{"compound": "amorphous In-Zn oxide (In:Zn = 1:5)", "system": "O atom (neighbours Zn at 1.86 Å (which has 3 O), Zn at 1.95 Å (4 O), Zn at 2.14 Å (4 O), In at 2.17 Å (5 O); 2.46 Å from the defect) at an O vacancy (charge +2; the missing O was bonded to 1 In and 3 Zn; nearest metals Zn at 2.0 Å, Zn at 2.2 Å, Zn at 2.5 Å, In at 2.6 Å and In at 3.3 Å), 1 eV broadening, energy scale calibrated to ZnO's measured peak", "method": "r²SCAN with a full core hole", "remark": "not checked against measurements; a learned potential made the glass", "peak cross-section of the O K-edge absorption (1st of 3 peaks) [Mb]": 0.77, "peak cross-section of the O K-edge absorption (2nd of 3 peaks) [Mb]": 0.88, "peak cross-section of the O K-edge absorption (3rd of 3 peaks) [Mb]": 0.89}
{"compound": "amorphous InGaZnO_x (In/Ga/Zn molar ratio 2/1/2)", "system": "O atom (neighbours Zn at 1.86 Å (which has 4 O), Zn at 1.95 Å (4 O), In at 2.02 Å (5 O); 2.81 Å from the defect) at an O vacancy holding one H (charge -1; as H on metal; the missing O was bonded to 1 Ga and 3 Zn; nearest metals Zn at 1.7 Å, Ga at 2.1 Å, Zn at 2.5 Å, Zn at 2.8 Å and In at 2.8 Å)", "method": "r²SCAN", "remark": "not checked against measurements; a learned potential made the glass; it may ionize in a larger cell; metals trap two of the electrons, and in HSE06 such forms are almost never as stable as charge +1; without the cell's charged background, about 0.2 eV higher per unit of positive charge; with the core hole its sign may differ", "initial-state O 1s binding-energy shift (relative to its element's mean in the defect-free film) [eV]": -0.28, "initial-state O 1s binding-energy shift (relative to the same atom without the defect) [eV]": -0.60}
{"compound": "beta-Ga2O3", "system": "osmium replacing gallium, charge +2, spin 3/2, on the Ga site with 6 O at a mean 2.00 Å, about Cs symmetry, nucleus: O with 2 Ga at 1.90 to 2.06 Å and 1 Os at 1.92 Å, 1.92 Å from the atom with the most spin, mean of 2 alike", "method": "HSE06", "net p spin on the atom (in its PAW sphere) [electrons]": 0.122}
{"compound": "ordered Hf0.5Zr0.5O2", "space_group": "Pc", "system": "yttrium replacing hafnium paired with titanium replacing hafnium, polar orthorhombic phase, Hf and Zr in alternate (001) planes, charge 0, spin 1/2, about C1 symmetry, nucleus: Y with 7 O at 2.14 to 2.55 Å, part of the defect, 4.67 Å from the atom with the most spin", "method": "HSE06", "remark": "hardly checked against measurements for such a metal; a lower, rearranged state exists; the isotropic part lacks core polarization", "isotropic ⁸⁹Y hyperfine coupling a [MHz]": -1.51, "axial ⁸⁹Y hyperfine coupling b (A∥ = a + 2b) [MHz]": -0.94}
{"compound": "CuAu-ordered Ga0.5Al0.5As", "space_group": "P-4m2", "system": "palladium replacing gallium, alloy with ordered site occupancies", "method": "r²SCAN with HSE06 band edges", "remark": "such peaks were too low in GaN", "emission peak if radiative (electron capture at charge 0) [eV]": 0.97}
{"compound": "rhombohedral ordered PbZr0.5Ti0.5O3", "space_group": "R3m", "system": "beryllium replacing zirconium", "method": "HSE06", "remark": "a further charge may be stable", "highest stable charge [e]": 0.00, "lowest stable charge [e]": -2}
{"compound": "reaction Rh(cod)(Cp)* → Rh(cod)* + (Cp)* on Rh(111) precovered with 5.7 NH per nm²", "system": "1.57 nm² cell, cod: 1,5-cyclooctadiene", "method": "RPBE//rev-vdW-DF2", "remark": "the barrier may be too high, as the path starts above the reactants' lowest state; a lower path may have been missed; the reactant is unbound in this method, so this means little", "activation barrier from the adsorbed reactant [eV]": 3.04}
{"compound": "zircon-type HfSiO4", "system": "oxygen-site vacancy paired with lanthanum replacing hafnium, charge +2, spin 1/2, about C1 symmetry, nucleus: La with 7 O at 2.28 to 2.44 Å, part of the defect, 4.83 Å from the atom with the most spin", "method": "PBEsol on HSE06 geometries", "remark": "the defect's images may have set the spin's place; the isotropic part lacks core polarization", "isotropic ¹³⁹La hyperfine coupling a [MHz]": 8.39, "axial ¹³⁹La hyperfine coupling b (A∥ = a + 2b) [MHz]": 15.7}
{"compound": "the reaction Al(N(CH3)2)(hfac)* → Al(hfac)* + N(CH3)2* on Al/Cu-terminated η2-CuAl(001) (axes b < c < a)", "system": "hfac: hexafluoroacetylacetonate", "method": "r²SCAN+rVV10//rev-vdW-DF2", "remark": "the same calculation in rev-vdW-DF2 missed its lab check; the saddle has no imaginary mode on a rigid slab", "activation barrier from the adsorbed reactant [eV]": 1.49}
{"compound": "α-Al2O3", "system": "chlorine replacing oxygen paired with carbon replacing aluminum, charge +1, C1 symmetry, local vibrational mode: the 2nd highest of 3", "method": "HSE06 at r²SCAN's lattice", "remark": "its lab check passed, but had no case like this", "harmonic wavenumber [cm-1]": 1072}
{"compound": "O-vacancy defect close to the Al2O3 (amorphous)/ZnO(11-20) heterointerface", "system": "2.3 Å into the ZnO from interface 1, total charge 0, reaction: the O vacancy + H2 → 2 H on its cations", "method": "HSE06", "remark": "one path at one site in one model; more than one step, with one saddle converged; not checked against measurements", "energy of the transition state relative to the neutral site alone and H2 in the gas [eV]": 2.11}
{"compound": "AlN(0001), with NH2 on three in four of the top Al atoms and NH3 on the rest", "system": "band of the wag of NH2 bonded to Al (mixed with the rock of NH2 bonded to Al; Al-N stretch of NH2 bonded to Al; the highest in wavenumber of 4 such; one mode per cell), 1.0 nm² cell", "method": "rev-vdW-DF2", "remark": "the slab has an unscreened polarization field", "harmonic wavenumber [cm-1]": 746}
{"compound": "nitrided SiO2 on the polar faces of 4H-SiC", "system": "interstitial H (charge 0; spin moment 1 μB; 1.1 Å into the amorphous SiO2 from the interface at the Si face (0001) of 4H-SiC; nearest its centre are H at 0.0 Å, C at 1.1 Å and H at 1.8 Å) in a stack", "method": "PBEsol on HSE06 geometries", "remark": "atoms' shifts narrowly missed their lab check; one small model of the interface", "initial-state Si 2p binding-energy shift caused by the defect (one atom 3.3 Å from the defect's centre) [eV]": -0.01, "initial-state N 1s binding-energy shift caused by the defect (one atom 3.6 Å from the defect's centre) [eV]": 0.04, "initial-state O 1s binding-energy shift caused by the defect (one atom 3.6 Å from the defect's centre) [eV]": 0.01, "initial-state O 1s binding-energy shift caused by the defect (mean over 2 atoms 3.7 Å from the defect's centre) [eV]": -0.01, "initial-state C 1s binding-energy shift caused by the defect (one atom 3.8 Å from the defect's centre) [eV]": 0.07, "initial-state O 1s binding-energy shift caused by the defect (one atom 3.8 Å from the defect's centre) [eV]": -0.01}
{"compound": "the gas-phase reaction NbCp(CO)4 → NbCp(CO)3 + CO", "method": "PBE0-D3(BJ)", "remark": "not checked against measurements; a ground state's spin is unsure", "reaction entropy at 298 K and 1 bar [J/(mol K)]": 182}
{"compound": "a-Al2O3 on monolayer MoS2", "system": "S atom (bonded to 1 S at 2.02 Å and 3 Mo at 2.39 to 2.40 Å; bonded to the added S; 1.4 Å into the monolayer MoS2 from the interface) at S on O's site (charge +2; 0.6 Å into the amorphous Al2O3 from the interface) in a stack", "method": "r²SCAN ΔSCF on HSE06+D3(BJ) geometries", "remark": "atoms' shifts narrowly missed their lab check; one small model of the interface; includes a wider rearrangement of the stack; atoms move off their sites", "core-level S 2p binding-energy shift (relative to the same atom without the defect) [eV]": 2.34}
{"compound": "hydroxylated wurtzite ZnO(10-10) (OH_t 3.0 nm⁻², OH_br 3.0 nm⁻², H2O 3.0 nm⁻²)", "system": "Si atom (in ClH2Si; bonded to 2 H and Cl, and to O of the surface) of the adsorbed product of the step O-H* + SiH2Cl2 → O-SiH2Cl* + HCl, surface coverage 0.75 nm⁻²", "method": "r²SCAN ΔSCF on r²SCAN+rVV10 geometries", "remark": "not checked against measurements; the product may have lower forms", "core-level Si 2p3/2 binding-energy shift (relative to Si bonded to 2 H and 2 Cl in gaseous SiH2Cl2) [eV]": -2.32, "initial-state part of the Si 2p3/2 shift (relative to Si bonded to 2 H and 2 Cl in gaseous SiH2Cl2) [eV]": -1.31, "final-state (screening) part of the Si 2p3/2 shift (relative to Si bonded to 2 H and 2 Cl in gaseous SiH2Cl2) [eV]": -1.01}